{"compound": "cubic RuSi", "space_group": "#221", "system": "Al dissolved, chemical potentials bounded by the elemental phases or spontaneous vacancy formation, competing compounds not considered", "method": "RPBE on r2SCAN geometries", "remark": "the same calculation in r2SCAN missed its lab check", "Ru-rich equilibrium activation enthalpy of diffusion via V_Si, with its most stable site as the zero of energy [eV]": 2.41, "equilibrium activation energy Q for diffusion via Si vacancies in the Si-rich limit, measured from its lowest-energy site [eV]": 2.88}